DFT results

| Compound | Symmetry | Theory | Remark | Energy of mixing from Li2PbGeSe4 and Li2PbGeS4 in the I-42m structure [meV/atom] |
|---|---|---|---|---|
| orthorhombic Li2PbGeSe2S2 | Fmm2 | M06-SX | doubtful: it includes the strain energy of another functional's geometry | 4.716 |